Calculated properties

With HSE06, we obtain for an As dangling bond (backed by one Al, one Ga and one In) with added OH near the interface of Al2O3 on As-terminated In0.5Ga0.5As(001) (0.8 Å into the In0.5Ga0.5As from interface 2, the lower As-terminated (001) face of In0.5Ga0.5As against Al2O3) (remark: one site in one model; a lower structure may be missing; the passivant also bonds to other atoms; the passivant doesn't stay bonded at the defect; the defect moves or rebonds away from this site; a nearby site is lower; a lower state of another sort isn't counted; this method missed its lab check) a trap energy E$_{T}$ − E$_{V}$ for the 0/-1 transition, with respect to the In$_{0.5}$Ga$_{0.5}$As valence band of 0.14 eV.